Computed values

amorphous In-Zn-O with In:Zn = 1:1, In atom (bonded to 5 O and 1 H; to 6 O without the defect; 1.98 Å from the defect) at an O vacancy holding one H (charge +1; as H on metal; the missing O was bonded to 3 In and 1 Zn; nearest metals Zn at 1.9 Å, In at 2.2 Å, In at 2.6 Å, In at 2.7 Å and Zn at 2.7 Å) by HSE06 on r2SCAN geometries (remark: such values missed their lab check, which had only other elements; a learned potential made the glass) => ¹¹⁵In quadrupole coupling C_Q (eQV_zz/h) -118 MHz
non-crystalline In–Ga–Zn oxide with [In]:[Ga]:[Zn] = 2:1:3, In atom (bonded to 5 O at 2.04 to 2.28 Å), defect-free, quenched sample 1 by r2SCAN with semicore states (remark: such values missed their lab check, which had only other elements; a learned potential made the glass) => ¹¹⁵In quadrupole coupling C_Q (eQV_zz/h) -227 MHz